RPBE//r²SCAN+rVV10 gives the reaction Ga(CH3)2* → GaCH3* + CH3* (decomposition of an adsorbed fragment; the group's CH3 moves to a surface Si atom that is three or more bonds from its site, and its Ga atom bonds to a surface Si atom that is two bonds from its site) at the two atoms of one dimer (Si-Ga(CH3)2 and Si-CH3) on otherwise clean Si(001)-(2×1) surface (periodic surface cell, 2.36 nm²) (remark: r2SCAN+rVV10 missed its lab check on barriers; a state with two lone dangling bonds may have a lower, spin-polarized form) a forward activation energy of 0.46 eV and a reverse barrier of 1.26 eV.

rev-vdW-DF2//r²SCAN+rVV10 predicts that the etch step (*N)2(*NH)SiF + MeOH(g) → (*N)2SiF(OCH3)···*NH2 (MeOH adding across the Si-N back bond (to *NH)) on β-Si3N4(0001) with 6.0 NH2 and 6.0 NH per nm² (1.50 nm² cell) (remark: r2SCAN+rVV10 missed its lab check on barriers) has an activation energy from the adsorbed state of 1.84 eV, a transition-state energy vs. reactants at infinite separation of 1.39 eV and a reverse barrier of 0.74 eV.

RPBE//r²SCAN+rVV10 predicts that the etch step (*O)GeF3 + H2O(g) → *OH + GeF3(OH)(g) (H2O breaking the last Ge-O back bond; once the site has reacted with 2 HF; Ge in place of the reacting Si atom; the site also has a dative bond to *OH) on α-cristobalite SiO2(101) with 4.9 single silanols per nm² (1.63 nm² cell) (remark: r2SCAN+rVV10 missed its lab check on barriers) has an activation energy from the adsorbed state of 0.95 eV, a relative TS energy (separated reactants = 0) of 0.77 eV, a reverse activation energy relative to the adsorbed products of 1.47 eV and a max(E$_{later}$ − E$_{earlier}$) over all pairs of states on the reaction pathway, desorption included of 0.95 eV.

r²SCAN+rVV10 gives the reaction SiH4(g) + Cl* → H* + SiH3Cl(g) (exchange with a surface group; the two bonds swap partners) at a surface Ge atom next to Ge on (2×1) phase of Cl-covered Si(001) (periodic surface cell, 2.36 nm²) (remark: not checked against measurements; a higher saddle may lie on the way; other bonds change too; the saddle covers only a later part of the step) an activation energy from the adsorbed state of 1.37 eV, a saddle-point energy relative to the separated reactants of 1.24 eV and a reverse activation energy from the adsorbed products of 1.39 eV.

optB88-vdW//r²SCAN+rVV10 gives the reaction C6H11O* + H* → C6H12O at a full inhibitor layer of 3-hexyne (bound by hexyne + H* → C6H11*; 2.7 per nm²) on amorphous TiO$_2$ surface bearing 4.1 OH groups per nm² (simulation cell cross-section 1.46 nm²) (remark: r2SCAN+rVV10 missed its lab check on layers' densities and losses; one patch of a glass that a learned potential made) a barrier height of 0.78 eV, a reaction energy ΔE, products in the adsorbed state of 0.66 eV, a ΔE$_{rxn}$ to the separated products of 2.29 eV and a product desorption energy of 1.63 eV.

HSE06-D3(BJ)//r²SCAN+rVV10 predicts that the reaction N-H* + TiCl4 → N-TiCl3* + HCl (first ligand exchange) on AlN(10-10), with one NH2 on each top Al and one H on each top N (0.93 nm² cell) (remark: r2SCAN+rVV10 missed its lab check on barriers; other bonds change too) has an activation energy from the adsorbed state of 0.56 eV, a saddle-point energy relative to the separated reactants of -1.34 eV, a reverse activation energy from the adsorbed products of 1.28 eV and a max(E$_j$ − E$_i$) over all states i and later states j of the reaction path, including the desorbed state of 1.63 eV.

optB88-vdW//r²SCAN+rVV10 gives the reaction O-H* + HfCl4 → O-HfCl3* + HCl on amorphous HfO$_2$ surface bearing 6.7 OH groups per nm² (simulation cell cross-section 1.19 nm²) (remark: r2SCAN+rVV10 missed its lab check on barriers; one patch of a glass that a learned potential made) an activation barrier from the adsorbed state of 1.10 eV and an E$_{TS}$ − E(separated reactants) of -1.49 eV.